Crystal, Space group, Method, Remark, net spin moment [Bohr magnetons per atom]
Pb₄Bi₂S₇, "Cmcm, no. 63", r²SCAN+rVV10, -, 0.0
WC-type NbN, P-6m2, PBEsol, -, 0.0
SrCaZn, "Pnma, no. 62", r2SCAN, -, 0.0
ordered Ga₁.₇₅Al₀.₂₅O₃, "P1̄, no. 2", r²SCAN+rVV10, -, 0.0
Mg₂₄Zn₄Ni₃SnO₃₂, "I4/mmm, no. 139", r²SCANh, the magnetic order is undecided, 0.0
Ca₂Te₃O₈, "C2/c, no. 15", r2SCAN, -, 0.0
Na₆LiBa₂, "P3̄m1, no. 164", r²SCAN+rVV10, -, 0.0
Ag₂RuBr₆, "R3̄, no. 148", r²SCAN+rVV10, -, 0.2